When the initial uptake of bis(cyclopentadienyl)ruthenium after the inhibitor bis(dimethylamino)dimethylsilane (100 Pa; a full layer wherever it stays) on clean TiN(100) vs. amorphous Si3N4 (4.3 NH2/nm², 4.3 NH/nm²) (gas-phase precursor at a pressure of 10 Pa) is calculated with transition-state theory on r2SCAN+rVV10 (no better than guessing on published processes) (remark: this method missed its lab check on sticking probabilities; first steps on ideal surfaces, not a film's selectivity; one patch of a glass that a learned potential made; the limits are for a further step that takes 1 s or no time; the slab has a lower form; this approach missed its lab check on selectivity; uptake on TiN(100) is rough), the lower limit of log10 of the uptake rate on TiN(100) over that on Si3N4 (150 °C) is 8.3, the lower limit of log10 of the uptake rate on TiN(100) over that on Si3N4 (250 °C) is 6.9, the lower limit of log10 of the uptake rate on TiN(100) over that on Si3N4 (350 °C) is 9.5, the upper limit of log10 of the uptake rate on TiN(100) over that on Si3N4 (150 °C) is 11.6, the upper limit of log10 of the uptake rate on TiN(100) over that on Si3N4 (250 °C) is 9.5 and the upper limit of log10 of the uptake rate on TiN(100) over that on Si3N4 (350 °C) is 13.6.